First-principles data

When a Zn atom (bonded to 4 O at 1.93 to 1.97 Å) in amorphous InGaZnO4 generated with a cooling rate of 270 K/ps (no defects, quench #1) is calculated with HSE06 on r²SCAN geometries (remark: such values missed their lab check; a learned potential made the glass), the ⁶⁷Zn quadrupole coupling constant (C_Q) is 16.8 MHz.